Computed values

wurtzite aluminum nitride (space group P63mc, hexagonal), Sc–O defect pair (Sc_Al–O_N), charge 0, spin 1/2, about C1 symmetry, nucleus: Al with 4 N at 1.87 to 1.90 Å, 5.31 Å from the atom with the most spin by PBEsol on HSE06 geometries (remark: the isotropic part lacks core polarization) → ²⁷Al isotropic hyperfine coupling constant 34.8 MHz, ²⁷Al dipolar hyperfine coupling b (A_∥ = a_iso + 2b) 1.47 MHz